Computed values

diamond(001)-2×1, otherwise covered with H, reaction C2H2(g) → C2H2* (addition to dangling bonds; one C atom bonds to each site) at the two atoms of one dimer (bare C and bare C), slab model with a 1.01 nm² lateral cell by r2SCAN+rVV10 → ZPE shift of the initial-state adsorption energy (before reaction) 0.02 eV, ZPE(product) − ZPE(separated reactants) 0.18 eV
zinc-blende InP [F-43m], Nb on In's site, net spin 1 μB at charge +1 and 2 μB at charge 0 by HSE06 (remark: from an extrapolated curve; such barriers missed their lab check, and real ones can be far lower) → ΔE_b for hole capture, q = 0 (classical, from potential energy curves along the configuration coordinate) 0.41 eV